DFT results

| Formula | Symmetry | Method | Result |
|---|---|---|---|
| Al2IrNiCo2Mn2 | P-4m2 | r2SCAN | Mn-projected spin moment magnitude from a calculation with spin-orbit coupling 3.29 Bohr magnetons; Co-projected spin moment magnitude from a calculation with spin-orbit coupling 1.24 Bohr magnetons; Ni-projected spin moment magnitude from a calculation with spin-orbit coupling 0.62 Bohr magnetons; net spin magnetisation including spin-orbit coupling 9.10 μB per formula unit |
| CeLi2KI6 | R3 | r²SCAN+U | Ce-projected spin moment magnitude from a calculation with spin-orbit coupling 1.02 Bohr magnetons; net spin magnetisation including spin-orbit coupling 0.99 μB per formula unit |
| CaTiW(PO4)3 | Cc | r²SCAN+U | Ti-projected spin moment magnitude from a calculation with spin-orbit coupling 0.70 Bohr magnetons; W-projected spin moment magnitude from a calculation with spin-orbit coupling 0.91 Bohr magnetons; net spin magnetisation including spin-orbit coupling 0.96 μB per formula unit |
| UTlNa2Cl6 | R3 | r²SCAN+U | U-projected spin moment magnitude from a calculation with spin-orbit coupling 2.61 Bohr magnetons; net spin magnetisation including spin-orbit coupling 2.90 μB per formula unit |
| HgPt4Yb | F-43m | r2SCAN | Yb-projected spin moment magnitude from a calculation with spin-orbit coupling 0.24 Bohr magnetons; net spin magnetisation including spin-orbit coupling 0.28 μB per formula unit |
| Ti2FeIr2CuAl2 | P-4m2 | r2SCAN | Fe-projected spin moment magnitude from a calculation with spin-orbit coupling 1.77 Bohr magnetons |
| Nb3TiHf | Cmcm | r2SCAN | Ti-projected spin moment magnitude from a calculation with spin-orbit coupling 0.76 Bohr magnetons |
| PtRhFe6 | P4/mmm | r2SCAN | Rh-projected spin moment magnitude from a calculation with spin-orbit coupling 1.01 Bohr magnetons; Pt-projected spin moment magnitude from a calculation with spin-orbit coupling 0.59 Bohr magnetons; net spin magnetisation including spin-orbit coupling 19.03 μB per formula unit |
| PtV | P4/mmm | r2SCAN | V-projected spin moment magnitude from a calculation with spin-orbit coupling 1.07 Bohr magnetons |
| Li2Pb3PaS6 | C2/m | r2SCAN | Pa-projected spin moment magnitude from a calculation with spin-orbit coupling 0.85 Bohr magnetons; net spin magnetisation including spin-orbit coupling 0.93 μB per formula unit |
| NiPt | Cmmm | r2SCAN | Pt-projected spin moment magnitude from a calculation with spin-orbit coupling 0.28 Bohr magnetons; net spin magnetisation including spin-orbit coupling 1.12 μB per formula unit |
| ReTlLi2Br8 | P-1 | r²SCAN+rVV10 | Tl-projected spin moment magnitude from a calculation with spin-orbit coupling 0.16 Bohr magnetons; Re-projected spin moment magnitude from a calculation with spin-orbit coupling 1.65 Bohr magnetons |
| NbHfO4 | Cmmm | r2SCAN | Nb-projected spin moment magnitude from a calculation with spin-orbit coupling 0.47 Bohr magnetons |
| SrCaBi | P4/nmm | r²SCAN+rVV10 | Ca-projected spin moment magnitude from a calculation with spin-orbit coupling 0.23 Bohr magnetons; net spin magnetisation including spin-orbit coupling 0.99 μB per formula unit |
| CeNp5S6 | C2/m | r2SCAN | Ce-projected spin moment magnitude from a calculation with spin-orbit coupling 0.93 Bohr magnetons; Np-projected spin moment magnitude from a calculation with spin-orbit coupling 3.47 Bohr magnetons |
| Pu2InF8 | Cm | r²SCAN+U | Pu-projected spin moment magnitude from a calculation with spin-orbit coupling 3.87 Bohr magnetons; net spin magnetisation including spin-orbit coupling 8.68 μB per formula unit |